r²SCAN+U shifted to the HSE06 gap predicts that F5MnMo (C2/c) has a threshold energy for direct absorption of 1 per micrometer of 4.63 eV, a calculated excess of the optical onset over the energy gap of 1.06 eV, a threshold energy for direct absorption of 10 per micrometer of 5.67 eV, a direct absorption coefficient at 589 nm of 0.00 per μm and a theoretical maximum power conversion efficiency of a 0.5 μm thick solar cell from direct absorption of 0.0 %.
r²SCAN+rVV10 shifted to the HSE06 gap gives BiBr2O2Sm (P4mm) (remark: 4f levels left out) a threshold energy for direct absorption of 1 per micrometer of 3.74 eV, a calculated excess of the optical onset over the energy gap of 0.51 eV, a threshold energy for direct absorption of 10 per micrometer of 4.68 eV, a direct absorption coefficient at 589 nm of 0.00 per μm and a theoretical maximum power conversion efficiency of a 0.5 μm thick solar cell from direct absorption of 0.5 %.
r²SCAN shifted to the HSE06 gap predicts that BaNa2Nb2O7 (Imm2) has a threshold energy for direct absorption of 1 per micrometer of 4.53 eV, a calculated excess of the optical onset over the energy gap of 0.66 eV, a threshold energy for direct absorption of 10 per micrometer of 5.15 eV, a direct absorption coefficient at 589 nm of 0.00 per μm and a theoretical maximum power conversion efficiency of a 0.5 μm thick solar cell from direct absorption of 0.0 %.
r²SCAN+U shifted to the HSE06 gap gives 6H-F3NiTl a threshold energy for direct absorption of 1 per micrometer of 5.20 eV, a calculated excess of the optical onset over the energy gap of 0.11 eV, a threshold energy for direct absorption of 10 per micrometer of 5.40 eV, a direct absorption coefficient at 589 nm of 0.00 per μm and a theoretical maximum power conversion efficiency of a 0.5 μm thick solar cell from direct absorption of 0.0 %.
r²SCAN shifted to the HSE06 gap + spin-orbit coupling predicts that β-B3BiO6 has a threshold energy for direct absorption of 1 per micrometer of 4.79 eV, a calculated excess of the optical onset over the energy gap of 0.19 eV, a threshold energy for direct absorption of 10 per micrometer of 5.04 eV, a direct absorption coefficient at 589 nm of 0.00 per μm and a theoretical maximum power conversion efficiency of a 0.5 μm thick solar cell from direct absorption of 0.0 %.
r²SCAN shifted to the HSE06 gap + spin-orbit coupling predicts that Li2PbTiO4 (Pmn21) has a threshold energy for direct absorption of 1 per micrometer of 4.19 eV, a calculated excess of the optical onset over the energy gap of 0.05 eV, a threshold energy for direct absorption of 10 per micrometer of 4.33 eV, a direct absorption coefficient at 589 nm of 0.00 per μm and a theoretical maximum power conversion efficiency of a 0.5 μm thick solar cell from direct absorption of 0.0 %.
r²SCAN shifted to the HSE06 gap gives CeO2ScSe (P4mm) a threshold energy for direct absorption of 1 per micrometer of 3.47 eV, a calculated excess of the optical onset over the energy gap of 0.27 eV, a threshold energy for direct absorption of 10 per micrometer of 5.34 eV, a direct absorption coefficient at 589 nm of 0.00 per μm and a theoretical maximum power conversion efficiency of a 0.5 μm thick solar cell from direct absorption of 1.2 %.
r²SCAN shifted to the HSE06 gap predicts that GaLi4O6Sb (C2) has a threshold energy for direct absorption of 1 per micrometer of 5.85 eV, a calculated excess of the optical onset over the energy gap of 0.24 eV, a threshold energy for direct absorption of 10 per micrometer of 6.27 eV, a direct absorption coefficient at 589 nm of 0.00 per μm and a theoretical maximum power conversion efficiency of a 0.5 μm thick solar cell from direct absorption of 0.0 %.
r²SCAN shifted to the HSE06 gap gives Na2TcH9 (P-62m) a threshold energy for direct absorption of 1 per micrometer of 5.89 eV, a calculated excess of the optical onset over the energy gap of 0.28 eV, a threshold energy for direct absorption of 10 per micrometer of 6.04 eV, a direct absorption coefficient at 589 nm of 0.00 per μm and a theoretical maximum power conversion efficiency of a 0.5 μm thick solar cell from direct absorption of 0.0 %.
r²SCAN shifted to the HSE06 gap gives GaO3Sc (C2/c) a threshold energy for direct absorption of 1 per micrometer of 5.48 eV, a calculated excess of the optical onset over the energy gap of 0.18 eV, a threshold energy for direct absorption of 10 per micrometer of 6.12 eV, a direct absorption coefficient at 589 nm of 0.00 per μm and a theoretical maximum power conversion efficiency of a 0.5 μm thick solar cell from direct absorption of 0.0 %.
r²SCAN shifted to the HSE06 gap gives Ba2P2O7 (Pnma) a threshold energy for direct absorption of 1 per micrometer of 7.75 eV, a calculated excess of the optical onset over the energy gap of 0.78 eV, a threshold energy for direct absorption of 10 per micrometer of 8.62 eV, a direct absorption coefficient at 589 nm of 0.00 per μm and a theoretical maximum power conversion efficiency of a 0.5 μm thick solar cell from direct absorption of 0.0 %.
r²SCAN+rVV10 shifted to the HSE06 gap gives BrLuO (P4/nmm) a threshold energy for direct absorption of 1 per micrometer of 5.85 eV, a calculated excess of the optical onset over the energy gap of 0.35 eV, a threshold energy for direct absorption of 10 per micrometer of 6.32 eV, a direct absorption coefficient at 589 nm of 0.00 per μm and a theoretical maximum power conversion efficiency of a 0.5 μm thick solar cell from direct absorption of 0.0 %.
r²SCAN shifted to the HSE06 gap predicts that CdCs2H5Rb (I4/mcm) has a threshold energy for direct absorption of 1 per micrometer of 3.87 eV, a calculated excess of the optical onset over the energy gap of 0.38 eV, a threshold energy for direct absorption of 10 per micrometer of 4.96 eV, a direct absorption coefficient at 589 nm of 0.00 per μm and a theoretical maximum power conversion efficiency of a 0.5 μm thick solar cell from direct absorption of 0.6 %.
r²SCAN+rVV10 shifted to the HSE06 gap predicts that Br3Cl4HRb8 (R-3m) has a threshold energy for direct absorption of 1 per micrometer of 4.49 eV, a calculated excess of the optical onset over the energy gap of 0.25 eV, a threshold energy for direct absorption of 10 per micrometer of 5.33 eV, a direct absorption coefficient at 589 nm of 0.00 per μm and a theoretical maximum power conversion efficiency of a 0.5 μm thick solar cell from direct absorption of 0.0 %.
r²SCAN shifted to the HSE06 gap gives CaCl4F4Pb3 (P4mm) a threshold energy for direct absorption of 1 per micrometer of 5.19 eV, a calculated excess of the optical onset over the energy gap of 0.41 eV, a threshold energy for direct absorption of 10 per micrometer of 5.52 eV, a direct absorption coefficient at 589 nm of 0.00 per μm and a theoretical maximum power conversion efficiency of a 0.5 μm thick solar cell from direct absorption of 0.0 %.
r²SCAN shifted to the HSE06 gap predicts that Ba6La2Ga4O15 (Cc) has a threshold energy for direct absorption of 1 per micrometer of 5.32 eV, a calculated excess of the optical onset over the energy gap of 0.14 eV, a threshold energy for direct absorption of 10 per micrometer of 6.05 eV, a direct absorption coefficient at 589 nm of 0.00 per μm and a theoretical maximum power conversion efficiency of a 0.5 μm thick solar cell from direct absorption of 0.0 %.
r²SCAN shifted to the HSE06 gap predicts that N2O11Sr2Ti6 (Cm) has a threshold energy for direct absorption of 1 per micrometer of 3.64 eV, a calculated excess of the optical onset over the energy gap of 0.02 eV, a threshold energy for direct absorption of 10 per micrometer of 3.88 eV, a direct absorption coefficient at 589 nm of 0.00 per μm and a theoretical maximum power conversion efficiency of a 0.5 μm thick solar cell from direct absorption of 0.6 %.
r²SCAN shifted to the HSE06 gap predicts that Li2O16S5 (C2/c) has a threshold energy for direct absorption of 1 per micrometer of 7.50 eV, a calculated excess of the optical onset over the energy gap of 0.58 eV, a threshold energy for direct absorption of 10 per micrometer of 8.34 eV, a direct absorption coefficient at 589 nm of 0.00 per μm and a theoretical maximum power conversion efficiency of a 0.5 μm thick solar cell from direct absorption of 0.0 %.
r²SCAN+U shifted to the HSE06 gap gives Na6Co(SO4)4·4H2O (P-1) a threshold energy for direct absorption of 1 per micrometer of 5.81 eV, a calculated excess of the optical onset over the energy gap of 0.70 eV, a threshold energy for direct absorption of 10 per micrometer of 7.04 eV, a direct absorption coefficient at 589 nm of 0.00 per μm and a theoretical maximum power conversion efficiency of a 0.5 μm thick solar cell from direct absorption of 0.0 %.
r²SCAN shifted to the HSE06 gap gives BCa2ClO3 (P21/c) a threshold energy for direct absorption of 1 per micrometer of 7.07 eV, a calculated excess of the optical onset over the energy gap of 0.73 eV, a threshold energy for direct absorption of 10 per micrometer of 7.80 eV, a direct absorption coefficient at 589 nm of 0.00 per μm and a theoretical maximum power conversion efficiency of a 0.5 μm thick solar cell from direct absorption of 0.0 %.
r²SCAN+rVV10 shifted to the HSE06 gap gives Na(H2SO4)3(HSO4) (P1) a threshold energy for direct absorption of 1 per micrometer of 9.21 eV, a calculated excess of the optical onset over the energy gap of 1.25 eV, a threshold energy for direct absorption of 10 per micrometer of 10.00 eV, a direct absorption coefficient at 589 nm of 0.00 per μm and a theoretical maximum power conversion efficiency of a 0.5 μm thick solar cell from direct absorption of 0.0 %.
r²SCAN shifted to the HSE06 gap gives Nd2O5Ti (Pnma) (remark: 4f levels left out) a threshold energy for direct absorption of 1 per micrometer of 5.30 eV, a calculated excess of the optical onset over the energy gap of 0.13 eV, a threshold energy for direct absorption of 10 per micrometer of 5.51 eV, a direct absorption coefficient at 589 nm of 0.00 per μm and a theoretical maximum power conversion efficiency of a 0.5 μm thick solar cell from direct absorption of 0.0 %.
r²SCAN+rVV10 shifted to the HSE06 gap gives Cu(BF4)2 (C2/m) a threshold energy for direct absorption of 1 per micrometer of 5.91 eV, a calculated excess of the optical onset over the energy gap of 0.96 eV, a threshold energy for direct absorption of 10 per micrometer of 7.58 eV, a direct absorption coefficient at 589 nm of 0.00 per μm and a theoretical maximum power conversion efficiency of a 0.5 μm thick solar cell from direct absorption of 0.0 %.
r²SCAN shifted to the HSE06 gap gives F6GeSn2 (P-1) a threshold energy for direct absorption of 1 per micrometer of 4.62 eV, a calculated excess of the optical onset over the energy gap of 0.29 eV, a threshold energy for direct absorption of 10 per micrometer of 4.97 eV, a direct absorption coefficient at 589 nm of 0.00 per μm and a theoretical maximum power conversion efficiency of a 0.5 μm thick solar cell from direct absorption of 0.0 %.
r²SCAN shifted to the HSE06 gap + spin-orbit coupling gives orthorhombic BiF3 a threshold energy for direct absorption of 1 per micrometer of 5.13 eV, a calculated excess of the optical onset over the energy gap of 0.06 eV, a threshold energy for direct absorption of 10 per micrometer of 5.16 eV, a direct absorption coefficient at 589 nm of 0.00 per μm and a theoretical maximum power conversion efficiency of a 0.5 μm thick solar cell from direct absorption of 0.0 %.
r²SCAN+rVV10 shifted to the HSE06 gap predicts that C7H6ClN3 (P21/c) has a threshold energy for direct absorption of 1 per micrometer of 4.26 eV, a calculated excess of the optical onset over the energy gap of 0.42 eV, a threshold energy for direct absorption of 10 per micrometer of 4.34 eV, a direct absorption coefficient at 589 nm of 0.00 per μm and a theoretical maximum power conversion efficiency of a 0.5 μm thick solar cell from direct absorption of 0.0 %.
r²SCAN+rVV10 shifted to the HSE06 gap predicts that Br6Ca2Ge (P-31m) has a threshold energy for direct absorption of 1 per micrometer of 4.27 eV, a calculated excess of the optical onset over the energy gap of 0.03 eV, a threshold energy for direct absorption of 10 per micrometer of 4.54 eV, a direct absorption coefficient at 589 nm of 0.00 per μm and a theoretical maximum power conversion efficiency of a 0.5 μm thick solar cell from direct absorption of 0.0 %.
r²SCAN shifted to the HSE06 gap gives Ca2SeS (P4/mmm) a threshold energy for direct absorption of 1 per micrometer of 4.04 eV, a calculated excess of the optical onset over the energy gap of 0.87 eV, a threshold energy for direct absorption of 10 per micrometer of 4.15 eV, a direct absorption coefficient at 589 nm of 0.00 per μm and a theoretical maximum power conversion efficiency of a 0.5 μm thick solar cell from direct absorption of 0.4 %.
r²SCAN+U shifted to the HSE06 gap predicts that F10Mn4Zn (R-3m) has a threshold energy for direct absorption of 1 per micrometer of 6.37 eV, a calculated excess of the optical onset over the energy gap of 1.46 eV, a threshold energy for direct absorption of 10 per micrometer of 7.62 eV, a direct absorption coefficient at 589 nm of 0.00 per μm and a theoretical maximum power conversion efficiency of a 0.5 μm thick solar cell from direct absorption of 0.0 %.
r²SCAN shifted to the HSE06 gap predicts that F4K3Tl (Amm2) has a threshold energy for direct absorption of 1 per micrometer of 5.21 eV, a calculated excess of the optical onset over the energy gap of 0.53 eV, a threshold energy for direct absorption of 10 per micrometer of 5.36 eV, a direct absorption coefficient at 589 nm of 0.00 per μm and a theoretical maximum power conversion efficiency of a 0.5 μm thick solar cell from direct absorption of 0.0 %.
r²SCAN shifted to the HSE06 gap gives CuMgO2 (P21/m) a threshold energy for direct absorption of 1 per micrometer of 3.57 eV, a calculated excess of the optical onset over the energy gap of 0.05 eV, a threshold energy for direct absorption of 10 per micrometer of 3.72 eV, a direct absorption coefficient at 589 nm of 0.00 per μm and a theoretical maximum power conversion efficiency of a 0.5 μm thick solar cell from direct absorption of 1.0 %.
r²SCAN shifted to the HSE06 gap predicts that LiGe2O2(AsO4) (C2/c) has a threshold energy for direct absorption of 1 per micrometer of 4.88 eV, a calculated excess of the optical onset over the energy gap of 0.21 eV, a threshold energy for direct absorption of 10 per micrometer of 5.14 eV, a direct absorption coefficient at 589 nm of 0.00 per μm and a theoretical maximum power conversion efficiency of a 0.5 μm thick solar cell from direct absorption of 0.0 %.